Compound & System & Method & Remark & Activation energy Ea (reference: reactants adsorbed separately) [eV] \\
\hline
elementary step CH3C* + O* → CH2C* + OH* on Ru(0001) & - & r²SCAN+rVV10//rev-vdW-DF2 & the same calculation in rev-vdW-DF2 missed its lab check & 1.68 \\
reaction Mo(C6H6)2* + O* → Mo(C6H6)* + cyclo[CH(O)CHCHCHCHCH]* on Mo(110) precovered with 9.1 O per nm² & cell cross-section 1.75 nm^2 & rev-vdW-DF2 & this method missed its lab check on clean surfaces' barriers; the barrier may be far too high, as the path may not begin at the reactant's lowest pose; a lower path, on which other bonds change too, may exist; DFT didn't follow the whole path & 1.52 \\